AlInN2 (Cm) was studied in DFT (r2SCAN), where its minimum optical phonon frequency ω_min at the Γ point (imaginary modes negative) equals 96.83 1/cm, its mean high-frequency relative permittivity equals 5.564 and its directionally averaged long-wavelength refractive index equals 2.359. Hg2MgSTe2 (Imm2) (+2% uniaxial strain along [100], other dimensions held) was studied in MACE-MPA-0 (machine-learned potential), where its minimum optical phonon frequency ω_min at the Γ point (imaginary modes negative) equals 18.94 1/cm. Within DFT-LDA, Ga3NAs2 (P3m1, no. 156) is found to have a θ_D from elastic constants of 341.2 K. Within PBE+D3(BJ), Sn2S3Se (P3m1, no. 156) is found to have an elastic tensor component C33 of 30.54 GPa and an elastic tensor component C44 of 11.11 GPa. Within DFT (PBEsol), ScTaO4 (Pc) is found to have a formation energy per atom of -3.24 eV per atom. KLiNb2O6 (R3m) (R3m order with 40% unlike pairs) was studied in DFT (PBE), where its atomic volume equals 17.1 A^3/atom. zincblende cadmium sulphide (-2% axial strain in the [001] direction) was studied in PBE+D3, where its computed electronic band gap equals 1.00 eV. As measured, unstrained CdS (sphalerite, F-43m) has a band gap of 2.4 eV. Within DFT (PBE), a 2D sheet of copper(II) oxide is found to have a N(E) within ~0.4 eV of E_F of 0.450 states/eV per atom.